Computed values

[r2SCAN+rVV10] InMe3 adsorbed on hydroxylated monoclinic ZrO2(-111), with 2.3 terminal OH, 2.3 bridging OH and 2.3 H2O per nm², undissociated, 0.75 molecules/nm² (remark: not checked against measurements; a bond of the surface opens): adsorption energy, defined as E(adsorbate/surface) − E(surface) − E(free adsorbate) = -1.13 eV
[PBEsol] Nb [Im-3m], In on Nb's site at the 1/2⟨111⟩ screw dislocation, Burgers vector 1/2⟨111⟩, line along ⟨111⟩, one defect per 8.5 Å of line (remark: the same calculation in r2SCAN missed its lab check in other metals; only the best place tried, as it's hardly bound or is repelled): defect–dislocation binding energy, positive for attraction = -0.10 eV
[RPBE//rev-vdW-DF2] elementary step SiBr2Cl* → SiBr2* + Cl* on the Si-terminated (210) surface of HfSi (cell with b < c < a): activation barrier relative to the adsorbed reactant = 0.15 eV
[r2SCAN] TiTaN2 [I41/amd], migration of the Mn interstitial, chemically ordered alloy: net Bader charge of the Mn atom in the transition state = 0.22 e, m_Mn at the TS = 0 μB, saddle-point relaxation volume = 16.7 Å^3, d_min(Mn-N) at the TS = 1.84 angstrom, d_min(Mn-Ti) at the TS = 1.86 angstrom, d_min(Mn-Ta) at the TS = 2.32 angstrom
[r2SCAN+rVV10] β-Si3N4(0001) with 6.0 NH2 and 6.0 NH per nm², band of the antisymmetric N-H stretch of weakly hydrogen-bonded NH2 bonded to Hf and Si (one mode per cell) at the reacting site before the step N-HfCl3* + N2H4 → N-HfCl2(NHNH2)* + HCl (earlier: HfCl4 binds at N-H and loses Cl as HCl), 1.5 nm² cell (remark: not checked against measurements): infrared intensity I_⊥ (per cell, field perpendicular to the surface plane) = 10 km/mol
[r2SCAN] amorphous In-Ga-Zn-O (In:Ga:Zn = 2:1:3), O atom (neighbours Ga at 1.93 Å (which has 4 O), In at 2.08 Å (5 O), In at 2.23 Å (6 O); 1.95 Å from the defect) at an O vacancy (charge +2; the missing O was bonded to 3 In and 1 Zn; nearest metals In at 2.1 Å, In at 2.4 Å, In at 2.7 Å, Zn at 2.8 Å and Zn at 3.4 Å) (remark: such values missed their lab check; a learned potential made the glass; includes a lasting rearrangement of the glass): ¹⁷O C_Q = 5.14 MHz, electric field gradient asymmetry parameter = 0.82
[r2SCAN] 4H-SiC, F_C–Sc_Si complex, 4H host, defect with charge +1 and Cs point-group symmetry: average distance between the defect F atom and 2 neighboring Si atoms = 1.879 angstrom, total spin moment m_spin = 1 μB
[r2SCAN ΔSCF] ordered Hf0.5Zr0.5O2 [Pc], N_O–Y_Hf complex, polar orthorhombic phase, Hf and Zr in alternate (001) planes, charge +2, on the O site with 2 Zr at 2.04 to 2.16 Å and 1 Hf at 2.13 Å, atom: Zr with 6 O at 2.09 to 2.24 Å and 1 N at 2.28 Å, 2.2 Å from the defect (remark: such values missed their lab check, which had only other elements): Zr 3d XPS chemical shift relative to the defect-free host = 0.18 eV, initial-state contribution to the Zr 3d core-level shift relative to the perfect crystal = 0.23 eV, ΔE_B(Zr 3d) due to final-state effects (vs. the pristine host) = -0.05 eV
[r2SCAN + harmonic transition-state theory] excess bromine atom in a-Ta36Si14N50, over-barrier hopping only, averaged over simulation cells (remark: not checked against measurements; a most stable site has a host atom moved to another place, and a lower one may have been missed; one hop may have a higher saddle; an unconverged hop may be higher; mostly host atoms move at a saddle, so the prefactor is poor; leaves out a cell with no converged saddle; for H in metallic glasses such barriers are mostly above the measured ones; a learned potential made the glass; may be off by several orders of magnitude): log10 of the diffusion coefficient in m²/s at 25 °C = -85.7, log10 of the diffusion coefficient in m²/s at 100 °C = -70.0, log10 of the diffusion coefficient in m²/s at 400 °C = -42.1
[RPBE on r2SCAN geometries] MoN [Pnma], Sn_i (remark: not checked against measurements; the perfect host can distort, which makes this less sure; it pushes an atom of Mo off its site): solution energy of Sn relative to bulk Sn = 10.55 eV
[HISS] InGaZnO4 [P2/m], Li_Zn–N_O complex, cation-ordered model, O sublattice site surrounded by 2 Ga + 2 Zn at 2.03 Å on average, spin moment 2 μB at charge +2 and 1 μB at charge +1, higher-energy local minimum at charge +2 (remark: one charge is never the lowest (negative U)): mass-weighted atomic displacement between the relaxed +2 and +1 charge states = 4.67 amu^½ Å, maximum displacement of any atom between the q = +2 and q = +1 geometries = 0.41 angstrom
[ωB97M-V//r2SCAN+rVV10] ZnF2 surface with (110) orientation, reaction Zn* + 2 F* + 2 PEt3(g) → Zn vacancy + ZnF2(PEt3)2(g) at a top Zn atom (originally bonded to 5 F), surface area of 1.65 nm² per cell (remark: not checked against measurements): overall ΔE per removed atom = 1.70 eV
[r2SCAN on r2SCAN+rVV10 geometries] pristine anatase TiO2(101), surface Ti atom (bonded to 5 O, and to Cl of the adsorbate; 0.8 Å below the adsorbate-free surface's top heavy atom) beside intact adsorbed Cl2, surface concentration Γ = 0.86 nm⁻²: Ti Bader charge (ground state) = 2.26 e, Bader charge on Ti in the core-hole state, including the charge of the hole = 2.06 e
[PBEsol at r2SCAN's lattice] wurtzite ZnO [P63mc], Na_Zn–Si_Zn complex, defect charge +1, C1 point symmetry: average distance between the defect Si atom and 4 neighboring O atoms = 1.670 angstrom
[r2SCAN+rVV10] a-HfO2 with F coverage of 6.7 nm⁻², C atom (bonded to 3 H and Al; C-Al 1.97 Å) of intact adsorbed AlMe2Cl, surface concentration Γ = 0.84 nm⁻² (remark: one small patch, and a learned potential made the glass; the surface is metastable, as it has a lower form): length of the shortest carbon–hydrogen bond = 1.09 angstrom, max. C-H bond distance = 1.10 angstrom, height along the surface normal, measured from the adsorbate-free slab's topmost heavy atom = -0.6 angstrom
[r2SCAN] hexagonal La2O3, N_O–N_O complex, charge +3, at a 4-fold site of O, C2h symmetry, atom: one of the defect's two N, with 1 N and 4 La as neighbours: on-site IFC along the stiffest principal axis (rest of the lattice fixed) = 92.0 eV/Å², on-site force constant along the intermediate principal axis (all other atoms fixed) = 7.87 eV/Å², lowest eigenvalue of the single-atom Hessian (all other atoms frozen) = 2.17 eV/Å²